First-principles data

Calculations on cubic Y3AlO (space group Pm-3m, #221) with r2SCAN meta-GGA yield a calculated E_gap of 0.00 eV.
With r²SCAN+rVV10, we obtain for tetragonal BaSr2GaO (space group P4/mmm, #123) a Ba 5d contribution to N(EF) in states per eV per Ba atom of 0.55, a Sr 4d contribution to N(EF) in states per eV per Sr atom of 0.22, a Ga 4s contribution to N(EF) in states per eV per Ga atom of 0.009, a Ga 4p contribution to N(EF) in states per eV per Ga atom of 0.92 and an O 2p contribution to N(EF) in states per eV per O atom of 0.006.
Calculations on CaLaRh2N2 (space group P-4m2) with r2SCAN meta-GGA yield an abs(CQ) for La of 29.8 MHz, a highest La NQR frequency of 6.38 MHz, a principal component of the electric field gradient at the rhodium site of -14.5 ×10²¹ V/m², an EFG asymmetry parameter η at the Rh site of 0.19, a principal component of the electric field gradient at the nitrogen site of -3.41 ×10²¹ V/m² and an EFG asymmetry parameter η at the N site of 0.03.
With r²SCAN+rVV10, we obtain for monoclinic C6H4Br2S3 (space group P21/c, #14) a formation energy per atom of 0.11 eV atom⁻¹.
With r2SCAN meta-GGA, we obtain for tetragonal Ni15GaSb4 (space group P4/mmm, #123) a D(EF) with spin-orbit interaction of 0.65 per eV per atom.
Calculations on rhombohedral SrTiF6 (space group R-3, #148) with r2SCAN meta-GGA yield a mean atomic volume of 17.0 Å3/atom.
With r²SCAN+U, we obtain for orthorhombic Y2FeIrO7 (space group Imma, #74) an oxygen 2p occupation number per atom of 5.0 and a mean energy of the filled oxygen 2p states measured from the Fermi level of -3.69 eV.
With r²SCAN+U, we obtain for Mg14CrVO16 (space group P4/mmm) a largest magnetic moment from the spin density integrated over an atomic sphere of 3.17 μ_B.